## gaseous SnCl2(dmae), name: dichloro(2-dimethylaminoethoxo)tin
ωB97M-V//ωB97X-D3(BJ) results
remark: not checked against measurements
EA_adiab: 3.06 eV

## gaseous BF2Br, name: bromodifluoroborane
ωB97M-V//ωB97X-D3(BJ) results
remark: not checked against measurements; the ion is at best metastable
EA_adiab: -0.04 eV
E(neutral) − E(anion) at the anion's equilibrium geometry: 1.66 eV

## gaseous As(OEt)3, name: triethoxyarsine
ωB97M-V//ωB97X-D3(BJ) results
remark: not checked against measurements; the ion is at best metastable
EA_adiab: -0.27 eV
E(neutral) − E(anion) at the anion's equilibrium geometry: 1.93 eV

## gaseous GaH3(NHMe2), name: (dimethylamine)trihydridogallium
CCSD(T)//ωB97X-D3(BJ) results
remark: not checked against measurements; the ion is at best metastable; a dipole-bound anion wouldn't show in this basis
EA_ad (anion is a loosely bound fragment complex): -0.50 eV